Computed values

Ca2Ag6Zn (P-3m1); PET-MAD-S 1.6 (machine-learned potential); frequency of the lowest Γ-point optical mode (negative values denote imaginary frequencies): 61.35 cm⁻¹
Ca₂Cl₂S (R3̄m, rhombohedral); DFT-PBEsol; computed Eg^dir: 4.128 eV
La4Ga2Al (R-3m); DFT-PBEsol (remark: without LO-TO splitting); ω_max(Γ): 206 cm⁻¹
CuGa₄Rh₃ (I4/mmm, tetragonal); MACE-MPA-0 (machine-learned potential) (remark: doubtful: it relaxed to a cell whose proportions differ from the given one's by over 8%); E_form: -0.51 eV/atom
Sc2Co3Ga (P63/mmc); DFT-r2SCAN (remark: doubtful: the cells may be in different spin or electronic states, so their differences needn't come from the stated change); density of states within about 0.4 eV of the Fermi energy: 1.203 states/eV per atom; VRH shear modulus G: 63.52 GPa; isotropic Young's modulus in the Voigt–Reuss–Hill (VRH) scheme: 167.5 GPa; C11: 261.0 GPa; C12: 94.97 GPa; C13: 103.0 GPa
CoNbRu₃Ti₃ (Amm2, orthorhombic), manganese atom occupying a cobalt lattice site, site fraction 1/4; MACE-MPA-0 (machine-learned potential); substitution energy: -0.36 eV
GeH₂K₃NO₃ (P1̄, triclinic), indium atom occupying a germanium lattice site, site fraction 1/4; DFT-HSE06; computed largest energy gap near the Fermi level: 2.579 eV; computed highest occupied to lowest unoccupied eigenvalue gap: 1.823 eV; total spin magnetic moment of the cell: 1 Bohr magnetons; maximum local spin moment: 0.532 Bohr magnetons
Y2Rh3Si (P63/mmc), (10-10) surface, 4.7 Å film; PET-OMat-S (machine-learned potential); surface formation energy: 1.44 J m⁻²
Br₆CoMg₂ (P3̄1m, trigonal), sheet, layer count 2; BEEF-vdW; magnetic moment per atom: 0.33 μB per atom
Au₄Cu₂Zn₃ (C2/m, monoclinic); DFT-PBEsol; density of states within about 0.2 eV of the Fermi energy: 0.274 states/eV per atom
MgY2Sn9 (P4/mmm), neutral Y vacancy, 24-atom cell, from the pure elements; DFT-r2SCAN; formation energy E_f: 2.14 eV
Cd₃Hg₅Te₈ (Cm, monoclinic), bismuth atom occupying a tellurium lattice site (site 6 of 8), site fraction 1/16; GAM (remark: doubtful: it includes the strain energy of another functional's geometry); substitution energy: 1.27 eV
zinc metasilicate (R3m, rhombohedral); MACE-MPA-0+D3(BJ) (machine-learned potential); C44: 84.90 GPa; Poisson's ratio νH in the Hill approximation: 0.351
AsGeNb(100) surface (P4/nmm, tetragonal), thickness t = 5.3 Å; DFT-HSE06; density of states within about 0.2 eV of the Fermi energy: 0.590 states/eV per atom
MgYPd (Pnma), (001) surface, 17.1 Å film; DFT-HSE06; density of states within about 0.2 eV of the Fermi energy: 0.560 states/eV per atom
PbTe₃ (P4/nmm, tetragonal), selenium atom occupying a tellurium lattice site (next to 6 Te), site fraction 1/24; vdW-DF; density of states within about 0.4 eV of the Fermi energy: 0.439 states/eV per atom
Al₆AsP₃Sb₂ (P3m1, trigonal), neutral phosphorus antisite on the arsenic site, supercell size: 48 atoms, reference: pure elements; SevenNet-l3i5 (machine-learned potential); formation energy E_f: -0.20 eV
luzonite AsCu₃S₄, gallium atom occupying an arsenic lattice site, site fraction 1/5; DFT-r2SCAN; substitution energy: -1.91 eV
Zn2AlNO2 (Cmc21), (100) surface, 14.2 Å film; N12-SX; CBM depth below vacuum: 2.70 eV
Hf₅Te₄ (I4/m, tetragonal), tin atom occupying a hafnium lattice site (13-fold site), site fraction 1/15; DFT-PBEsol; density of states within about 0.4 eV of the Fermi energy: 0.534 states/eV per atom
KIrF6 (R-3m), (11-20) surface, 15.2 Å film; DFT-r2SCAN; maximum local spin moment: 1.056 Bohr magnetons
BaScCuS3 (Cmcm), P substituting for S (6-fold site), 1 in 18; DFT-HSE06 (remark: doubtful: it includes the strain energy of another functional's geometry); substitution energy: 3.13 eV
AlCuEr (P6̄2m, hexagonal); SevenNet-0 (machine-learned potential); volume per atom: 18.6 Å³/atom
cubic BaF2 (Fm-3m); DFT (LDA); computed largest energy gap near the Fermi level: 6.738 eV; computed highest occupied to lowest unoccupied eigenvalue gap: 6.738 eV [measured: band gap 11.0 eV (cubic fluorite)]